Computed values

Sc2VInN (P4/mmm), neutral v_In, 30-atom cell; HSE06; DOS near EF (about ±0.4 eV): 0.342 states/eV per atom; spin polarization near EF: 10.42 %; total spin moment per cell: 15.37 μB; largest single-site spin moment (m_max): 2.071 μB
In5GaP4Sb2 (Cm), Mg_In (site 2 of 5), 1 in 15; HSE06 (remark: doubtful: it includes the strain energy of another functional's geometry); ΔE_sub: 0.06 eV
ordered Li3Ta0.5Nb0.5O4 (Pm); PBEsol; formation energy per atom: -2.51 eV per atom
TaPtCu4 (F-43m), Ni substituting for Cu, 6.25% Ni; r2SCAN (remark: doubtful: the average over energy may be far from the value at the Fermi level itself, and can even change the other way); DOS near EF (about ±0.4 eV): 0.450 states/eV per atom
ScPdAuAg (I-4m2), neutral H interstitial, 32-atom cell, from the pure elements; r2SCAN; defect formation enthalpy ΔHf: 0.11 eV
MnAlSi (Pnma); PBEsol; calculated band gap: 0.40 eV
Sc3Ga4AlAs8 (Pm); mTASK (remark: doubtful); direction-averaged hole mass mh (harmonic mean): 0.266 m_e
ZrMo4, (100) slab, about 7 Å thick ({210} on the underlying cubic axes), with Cr for the outermost Mo; r2SCAN (remark: doubtful); DOS near EF (about ±0.2 eV): 0.994 states/eV per atom
Sc2AlNbO7 (Cm), (010) surface, 8.9 Å film; r2SCAN+rVV10; γ_surf: 1.46 J/m²
MAX-phase Ta2GaC, Zn_Ga, 1 in 8; optB88-vdW (remark: doubtful: it includes the strain energy of another functional's geometry); ΔE_sub: 0.34 eV
CuGaAl (P4/nmm); r2SCAN; formation energy per atom: -0.16 eV per atom
Nb2CSSe (P3m1); r2SCAN+D3(BJ); DOS near EF (about ±0.2 eV): 0.228 states/eV per atom